Calculated properties

Calculations on hexagonal Rh₅Ge₃(0001) (P6₃/mcm, hexagonal) with DFT-r2SCAN yield an adsorption energy of whole CH4 in r2SCAN of -0.41 eV.
Calculations on orthorhombic La₂NiBi(101) (Pnma, orthorhombic) with DFT-r2SCAN yield an adsorption energy of whole CH4 in r2SCAN of -0.15 eV.
Calculations on tetragonal Hf₂Ir₂SnTe(112) (P4̄m2, tetragonal) with DFT-r2SCAN yield an adsorption energy of whole CH4 in r2SCAN of -0.31 eV.
With DFT-r2SCAN, we obtain for the (10-11) surface of YBe2 (P6/mmm) an adsorption energy of whole CH4 in r2SCAN of -0.17 eV.
With DFT-r2SCAN, we obtain for orthorhombic ordered Mg₀.₂₅Zn₀.₇₅O(010) (Pmn2₁, orthorhombic) an adsorption energy of whole CH4 in r2SCAN of -0.19 eV.
Calculations on the (001) surface of La9B3C6I5 (Pmmn) with DFT-r2SCAN yield an adsorption energy of whole CH4 in r2SCAN of -0.18 eV.
Calculations on the (11-20) surface of ZnHfN2 (P3m1) with DFT-r2SCAN yield an adsorption energy of whole CH4 in r2SCAN of -0.19 eV.
Calculations on hexagonal ThIrIn(112̄1) (P6̄2m, hexagonal) with DFT-r2SCAN yield an adsorption energy of whole CH4 in r2SCAN of -0.21 eV.
Calculations on hexagonal La₃RuIr₂In₃(101̄0) (P6̄2m, hexagonal) with DFT-r2SCAN yield an adsorption energy of whole CH4 in r2SCAN of -0.20 eV.
Calculations on cubic Y₂RuIr(110) (Fm3̄m, cubic) with DFT-r2SCAN yield an adsorption energy of whole CH4 in r2SCAN of -0.25 eV.
With DFT-r2SCAN, we obtain for tetragonal TiNi₆Pt₄ZnAl₈(1110) (P4mm, tetragonal) an adsorption energy of whole CH4 in r2SCAN of -0.27 eV.
With DFT-r2SCAN, we obtain for trigonal Al₂Nb₆O₁₁(0001) (P3̄m1, trigonal) an adsorption energy of whole CH4 in r2SCAN of -0.22 eV.
Calculations on the (100) surface of TmIrGa (Pnma) with DFT-r2SCAN yield an adsorption energy of whole CH4 in r2SCAN of -0.21 eV.
With DFT-r2SCAN, we obtain for cubic Pd₁₆Se₇(110) (I4̄3m, cubic) an adsorption energy of whole CH4 in r2SCAN of -0.24 eV.
Calculations on orthorhombic YPdIn₂(010) (Cmcm, orthorhombic) with DFT-r2SCAN yield an adsorption energy of whole CH4 in r2SCAN of -0.27 eV.
With DFT-r2SCAN, we obtain for cubic Sc₂NiGa(110) (Fm3̄m, cubic) an adsorption energy of whole CH4 in r2SCAN of -0.16 eV.
Calculations on tetragonal NiTa₂O₆(110) (P4₂/mnm, tetragonal) with DFT-r2SCAN yield an adsorption energy of whole CH4 in r2SCAN of -0.33 eV.
Calculations on orthorhombic TmTcN₂(103) (Pnma, orthorhombic) with DFT-r2SCAN yield an adsorption energy of whole CH4 in r2SCAN of -0.24 eV.
With DFT-r2SCAN, we obtain for tetragonal La₅Tl₃(001) (P4/ncc, tetragonal) an adsorption energy of whole CH4 in r2SCAN of -0.18 eV.
Calculations on monoclinic Sc₅W₂O₁₂(112̄) (C2/m, monoclinic) with DFT-r2SCAN yield an adsorption energy of whole CH4 in r2SCAN of -0.21 eV.
With DFT-r2SCAN, we obtain for the (130) surface of ThAl4C4 (I4/m) an adsorption energy of whole CH4 in r2SCAN of -0.16 eV.
With DFT-r2SCAN, we obtain for triclinic Er₁₀ZrCoNi₇Bi₁₁(100) (P1, triclinic) an adsorption energy of whole CH4 in r2SCAN of -0.21 eV.
With DFT-r2SCAN, we obtain for cubic Th₃Ni₃Sb₄(110) (I4̄3d, cubic) an adsorption energy of whole CH4 in r2SCAN of -0.30 eV.
Calculations on the (112) surface of AcNiIrInGa (P4/nmm) with DFT-r2SCAN yield an adsorption energy of whole CH4 in r2SCAN of -0.20 eV.
Calculations on rhombohedral Sr₄TiO₆(011̄2) (R3̄c, rhombohedral) with DFT-r2SCAN yield an adsorption energy of whole CH4 in r2SCAN of -0.24 eV.
With DFT-r2SCAN, we obtain for the (112) surface of ScNiGa2 (Cmcm) an adsorption energy of whole CH4 in r2SCAN of -0.16 eV.
Calculations on orthorhombic Mg₂Ir₂Zn(100) (Immm, orthorhombic) with DFT-r2SCAN yield an adsorption energy of whole CH4 in r2SCAN of -0.12 eV.
With DFT-r2SCAN, we obtain for orthorhombic YNiIn₂(135) (Cmcm, orthorhombic) an adsorption energy of whole CH4 in r2SCAN of -0.29 eV.
Calculations on the (110) surface of Ga2SiO5 (Pnnm) with DFT-r2SCAN yield an adsorption energy of whole CH4 in r2SCAN of -0.08 eV.
Calculations on orthorhombic Hf₂Nb₃CuSi₃(101) (Pnma, orthorhombic) with DFT-r2SCAN yield an adsorption energy of whole CH4 in r2SCAN of -0.27 eV.
With DFT-r2SCAN, we obtain for orthorhombic LuY₂Ni(010) (Pnma, orthorhombic) an adsorption energy of whole CH4 in r2SCAN of -0.15 eV.
With DFT-r2SCAN, we obtain for the (010) surface of LaTh2Ni (Pnma) an adsorption energy of whole CH4 in r2SCAN of -0.10 eV.